DFT results

At the PBE level, Cu2GaAlO4 [P2/m] (at 7.5 GPa) shows an a of 5.028 Å, a b lattice parameter of 2.893 Å, a lattice parameter c of 5.942 Å, a density of 5.762 g/cm^3 and a mean NN distance of 1.877 Å.
At the PBEsol level, orthorhombic NbRu<sub>3</sub>Al<sub>2</sub> [Cmmm, orthorhombic] shows an a of 4.286 Å, a b lattice parameter of 12.73 Å, a lattice parameter c of 3.072 Å, a density of 8.916 g/cm^3, a mean NN distance of 2.609 Å and a shortest Nb nearest-neighbour distance of 2.637 Å.
At the PBE level, cubic V<sub>2</sub>Fe<sub>21</sub>B<sub>6</sub> [Fm-3m, cubic] shows an a of 10.56 Å.
At the PBEsol level, FeNiB2 [Amm2] (-0.5% biaxial strain in the (001) plane) shows an a of 2.976 Å, a b lattice parameter of 2.840 Å, a lattice parameter c of 7.299 Å, a density of 7.329 g/cm^3, a mean NN distance of 1.953 Å and a shortest Fe nearest-neighbour distance of 2.097 Å.
According to r2SCAN+rVV10, orthorhombic WMoO<sub>6</sub> [Pmn2<sub>1</sub>, orthorhombic] has an a of 3.720 Å, a b lattice parameter of 13.76 Å, a lattice parameter c of 3.833 Å, a density of 6.363 g/cm^3, a mean NN distance of 1.776 Å and a shortest O nearest-neighbour distance of 1.673 Å.
According to PBEsol, MgZnSe2 [P3m1] (-1.6% biaxial strain in the (0001) plane) has an a of 4.020 Å, a lattice parameter c of 6.793 Å, a density of 4.324 g/cm^3, a mean NN distance of 2.462 Å, a shortest Mg nearest-neighbour distance of 2.513 Å and a longest center-to-vertex distance in the Mg coordination polyhedron of 2.579 Å.
At the PBEsol level, monoclinic RuCoNi<sub>2</sub>Ge<sub>4</sub> [Pm, monoclinic] (-1.5% biaxial strain parallel to (001)) shows an a of 8.093 Å, a b lattice parameter of 3.128 Å, a lattice parameter c of 8.340 Å, a density of 8.970 g/cm^3, a mean NN distance of 2.344 Å and a shortest Ge nearest-neighbour distance of 2.310 Å.
According to r2SCAN, orthorhombic ZrSnSe<sub>4</sub> [Cmmm, orthorhombic] has an a of 9.006 Å, a b lattice parameter of 9.155 Å, a lattice parameter c of 3.943 Å, a density of 5.372 g/cm^3, a mean NN distance of 2.654 Å and a shortest Se nearest-neighbour distance of 2.652 Å.
According to PBE, tetragonal Ir<sub>5</sub>Sn<sub>7</sub> [I4mm, tetragonal] (ε_[001] = +1.5%, uniaxial) has an a of 8.633 Å, a lattice parameter c of 6.654 Å, a density of 12.00 g/cm^3, a mean NN distance of 2.677 Å, a shortest Sn nearest-neighbour distance of 2.629 Å and a longest center-to-vertex distance in the Sn coordination polyhedron of 3.327 Å.
According to rev-vdW-DF2, Sc2Ge2Se2S3 [P3m1] has an a of 3.821 Å, a lattice parameter c of 15.46 Å, a density of 4.155 g/cm^3 and a mean NN distance of 2.644 Å.
At the LDA level, orthorhombic Ti<sub>4</sub>CN<sub>3</sub> [Pmmm, orthorhombic] (-2% biaxial strain parallel to (010)) shows an a of 2.912 Å, a b lattice parameter of 4.229 Å, a lattice parameter c of 5.828 Å, a density of 5.679 g/cm^3, a mean NN distance of 2.057 Å and a shortest C nearest-neighbour distance of 2.056 Å.
According to PBEsol, TaMn2 [P63/mmc] (-1.6% biaxial strain in the (0001) plane) has an a of 4.671 Å, a lattice parameter c of 7.918 Å, a density of 12.91 g/cm^3, a mean NN distance of 2.450 Å, a shortest Mn nearest-neighbour distance of 2.265 Å and a longest center-to-vertex distance in the Mn coordination polyhedron of 2.418 Å. Measurements on unstrained TaMn2 (MgZn2 type (C14), P63/mmc) find a = 4.86, c = 7.94 Å.